Computed values

Task: estimate the hybrid DFT (HSE06) result for KY(TeO₃)₂ (space group Pnma).
Answer: calculated smallest valence-to-conduction band separation at the same k-point 4.23 eV, calculated Eg (with SOC) 4.23 eV and calculated SOC-corrected minimum direct gap 4.23 eV